Computed values

| compound | symmetry | system | method | DOS near E<sub>F</sub> (about ±0.4 eV) [states/eV per atom] |
|---|---|---|---|---|
| Hf<sub>2</sub>Zr<sub>3</sub>N<sub>5</sub> | #139 | neutral V<sub>N</sub> center (next to 1 Hf and 5 Zr), periodic cell with 50 atoms | HSE06 | 0.261 |